First-principles data

Zn2CdS2Te [Imm2, no. 44] was studied in r2SCAN meta-GGA, where its lowest optical phonon at the zone centre (negative if imaginary) equals 47.03 cm⁻¹, its mean lattice thermal conductivity at 300 K equals 6.666 W/(m K) and its mean lattice thermal conductivity at 300 K with a single isotope of each element equals 6.859 W/(m K).
Within r2SCAN meta-GGA, GaYZnSe2STe [P1, no. 1] (remark: doubtful: it relaxed to a cell whose proportions differ from the given one's by over 8%; without LO-TO splitting) is found to have a top optical phonon of 329 cm⁻¹.
Within rev-vdW-DF2, CsRb2KS2 (cesium rubidium potassium sulfide) [P-4m2, no. 115] (+1.2% uniaxial strain along [100]) is found to have an energy relative to the unstrained cell of 0.257 meV/atom and a uniaxial stress, positive in tension of 0.199 GPa.
TlSrBr3 (thallium strontium bromide) [R3c, no. 161] was studied in HSEsol, where its calculated band gap equals 4.9 eV.
Within PET-OMAD-S (machine-learned potential), Sc2In3Ga3N8 [P3m1] is found to have an energy of formation of -0.6 eV per atom.
Within DFT-LDA, Cu2InBS4 [I-4] is found to have a calculated band gap of 1.3 eV.
intermetallic CrNi4 [I4/m, no. 87] was studied in DFT (PBEsol), where its calculated band gap equals 0.0 eV.
YIn2Sc3O6 [C2/m] was studied in AM05, where its calculated band gap equals 0.0 eV.
B2NP [P-4m2, no. 115] was studied in HSE06 hybrid DFT, where its calculated smallest direct gap equals 2.240 eV.
Within vdW-DF3-opt2, GeSe2 [P-3m1, no. 164] is found to have a volume of 23 Å³ per atom.
Within HSE06 hybrid DFT, intermetallic MnCo [Pm-3m, no. 221] is found to have a calculated band gap of 0.0 eV.
intermetallic TiTaMo3 [Fmm2, no. 42] was studied in DFT (PBEsol), where its volume equals 16 Å³ per atom.
Within HSE06 hybrid DFT, HfTi2InC (hafnium titanium indium carbide) [P4/mmm, no. 123] is found to have a density of states within about 0.4 eV of the Fermi level of 0.526 states/eV per atom.
Y2Ni2Te (yttrium nickel telluride) [P-6m2, no. 187] (+2% biaxial strain in the (0001) plane, other dimensions held) was studied in HSE06 hybrid DFT, where its calculated band gap equals 0.0 eV.
Within r2SCAN meta-GGA, PbIn2CaIBr5 [P1, no. 1] is found to have a mean electronic relative permittivity of 4.131 and a long-wavelength refractive index (mean over directions) of 2.032.
Pd2Cl5F3 [Cm, no. 8] (-2.4% biaxial strain in the (001) plane) was studied in CHGNet 0.3.0 (machine-learned potential), where its lowest optical phonon at the zone centre (negative if imaginary) equals 21.40 cm⁻¹.
Within r2SCAN meta-GGA, Y2CuPd [Fm-3m] is found to have a density of states within about 0.2 eV of the Fermi level of 0.651 states/eV per atom, a mean Fermi velocity of 5.667 10⁵ m/s, a Drude plasma energy (mean over directions) of 5.617 eV and a resistivity times mean free path, ρλ (mean over directions) of 9.461 10⁻¹⁶ Ω m².
Within OFR2, intermetallic ScRhPt2 [P4/mmm, no. 123] (-2% uniaxial strain along [100]) is found to have a density of states within about 0.2 eV of the Fermi level of 0.817 states/eV per atom, a mean Fermi velocity of 4.349 10⁵ m/s, an energy relative to the unstrained cell of 4.336 meV/atom and a uniaxial stress, positive in tension of -4.291 GPa.
Al3NPAs [P3m1, no. 156] was studied in HSE06 hybrid DFT, where its energy of formation equals -0.6 eV per atom.
Within GW (G₀W₀@r2SCAN), Cs2H2FBr3 [Fmm2, no. 42] (on the lattice of Cs2H2FCl3) is found to have a calculated band gap of 6.7 eV.
Ti4AsSiN2 [P-6m2] was studied in PET-OMat-S (machine-learned potential), where its bulk modulus equals 172 GPa.
MgCuP (magnesium copper phosphide) [P63mc, no. 186] was studied in HSE06 hybrid DFT, where its calculated band gap equals 1.0 eV.
Within HSE03, intermetallic Cu2IrHg [P4/mmm, no. 123] (on the lattice of Cu2IrZn) is found to have a calculated band gap of 0.0 eV.
Within DFT-LDA, 1T-VTe2 (-4.5% biaxial strain in the (0001) plane, other dimensions held) (remark: doubtful) is found to have an energy relative to the unstrained cell of 50.68 meV/atom and a mean in-plane stress, positive in tension of -8.504 GPa.